First-principles data

## α-germanium(IV) nitride, indium incorporated on the germanium sublattice
the study of a defect (r2SCAN, along one configuration coordinate) results
full width at half height of the defect luminescence band at 300 K: 0.54 eV
defect Huang-Rhys factor S: 12.5

## Li5TaO5 (C2/m), rhodium incorporated on the tantalum sublattice
the study of a defect (r2SCAN, along one configuration coordinate) results
full width at half height of the defect luminescence band at 300 K: 0.70 eV
defect Huang-Rhys factor S: 12.5

## monoclinic hafnium dioxide (P21/c), titanium incorporated on the hafnium sublattice
the study of a defect (r2SCAN, along one configuration coordinate) results
full width at half height of the defect luminescence band at 300 K: 0.64 eV
defect Huang-Rhys factor S: 12.4

## h-BN (P63/mmc), Mn on B's site
the study of a defect (r2SCAN+rVV10, along one configuration coordinate) results
full width at half height of the defect luminescence band at 300 K: 0.60 eV
defect Huang-Rhys factor S: 3.8

## TiV2O7 (Pa-3), Mn on V's site
the study of a defect (r2SCAN, along one configuration coordinate) results
full width at half height of the defect luminescence band at 300 K: 0.62 eV
defect Huang-Rhys factor S: 8.8

## Cu2GeO3 (Cc), gallium incorporated on the germanium sublattice
the study of a defect (r2SCAN, along one configuration coordinate) results
full width at half height of the defect luminescence band at 300 K: 0.19 eV

## AgGaTeS (Cc), cobalt incorporated on the gallium sublattice
the study of a defect (r2SCAN+rVV10, along one configuration coordinate) results
full width at half height of the defect luminescence band at 300 K: 0.19 eV

## Ba3Y2O6 (I4/mmm), iron incorporated on the yttrium sublattice
the study of a defect (r2SCAN, along one configuration coordinate) results
full width at half height of the defect luminescence band at 300 K: 0.76 eV
defect Huang-Rhys factor S: 20.0

## Sr12Al14O33 (I-4), Zn on Al's site
the study of a defect (r2SCAN, along one configuration coordinate) results
full width at half height of the defect luminescence band at 300 K: 0.64 eV
defect Huang-Rhys factor S: 30.7

## Mg2Si2As3P (C2), Cu on Mg's site
the study of a defect (r2SCAN, along one configuration coordinate) results
full width at half height of the defect luminescence band at 300 K: 0.17 eV

## beta-zinc pyrovanadate, titanium incorporated on the vanadium sublattice
the study of a defect (r2SCAN, along one configuration coordinate) results
full width at half height of the defect luminescence band at 300 K: 0.67 eV
defect Huang-Rhys factor S: 17.6

## C5H7ON3S·3H2O (P-1), gallium incorporated on the carbon sublattice
the study of a defect (r2SCAN+rVV10, along one configuration coordinate) results
full width at half height of the defect luminescence band at 300 K: 0.76 eV
defect Huang-Rhys factor S: 5.5

## Mg4TeSe2S (P-4m2), Sb on Te's site
the study of a defect (r2SCAN+rVV10, along one configuration coordinate) results
full width at half height of the defect luminescence band at 300 K: 0.39 eV
defect Huang-Rhys factor S: 14.0

## ordered Ga0.25Al0.75P (P-43m), copper incorporated on the gallium sublattice
the study of a defect (r2SCAN, along one configuration coordinate) results
full width at half height of the defect luminescence band at 300 K: 0.24 eV
defect Huang-Rhys factor S: 4.8

## ordered Hg0.25Zn0.75Se (Pmn21), gold incorporated on the mercury sublattice
the study of a defect (r2SCAN+rVV10, along one configuration coordinate) results
full width at half height of the defect luminescence band at 300 K: 0.23 eV
defect Huang-Rhys factor S: 7.6

## realgar (arsenic(II) sulfide), silicon incorporated on the arsenic sublattice
the study of a defect (r2SCAN+rVV10, along one configuration coordinate) results
full width at half height of the defect luminescence band at 300 K: 0.33 eV
defect Huang-Rhys factor S: 9.8